Compound	System	Theory	Remark	Mean cation–OH bond distance for 2-fold coordinated OH at the surface [Å]	Mean QTAIM charge of surface OH with 2 nearest-neighbour cations [e]
a free-standing (001) film of 6 cation layers cut from α-PbO2-type (Pbcn) TiO2	indexed on a 4.5 × 5.5 × 4.9 Å cell, 2×1 cell, with 2 HF taken up on each face per 50 Å² cell	r2SCAN+rVV10	not checked against measurements	2.01	-0.60